Simulation summary

Within HSE, Zn on Al's site near the interface of amorphous Al2O3 on amorphous InGa3Zn2O8 (1.3 Å into the amorphous Al2O3 from interface 2, at a site bonded to 4 O) (remark: one site in one model; a charge may be bound only by the small cell; this method missed its lab check) is found to have a (0/-1) charge transition level above the VBM of amorphous InGa3Zn2O8 of 1.00 eV, a CTL (0/-1) depth below the a-InGa3Zn2O8 CBM of 1.86 eV, a (0/-1) charge transition level above the VBM of amorphous Al2O3 of 0.65 eV and a CTL (0/-1) depth below the a-Al2O3 CBM of 4.79 eV.
Zn on Hf's site near the interface of amorphous HfO2 on amorphous InGa3Zn2O8 (0.1 Å into the amorphous InGa3Zn2O8 from interface 1, at a site bonded to 6 O) was studied in TASK (remark: one site in one model; a metastable level in HSE06; the glass itself may hold the carrier; includes a wider rearrangement of the stack; not converged with the cell's size; the same calculation in HSE06 missed its lab check), where its (0/-1) charge transition level above the VBM of amorphous InGa3Zn2O8 equals 0.72 eV.